Ag3PS4 (space group Pmn21), Bi substituting for P, 1 in 4 | GGA-PBEsol | substitutional energy: 1.65 eV
TiPd2 (space group I4/mmm), iron dopant on a palladium site (FePd), 1 out of 18 | PET-OMat-S (machine-learned potential) | substitutional energy: 1.36 eV
CaRhSi (space group P4/nmm), As substituting for Si, 1 in 8 | r²SCAN+rVV10 | substitutional energy: -0.20 eV
Ga4GeSb2Te (space group I-42m), indium dopant on a gallium site (InGa), 1 out of 16 | optB88-vdW (remark: doubtful: it includes the strain energy of another functional's geometry) | substitutional energy: 0.21 eV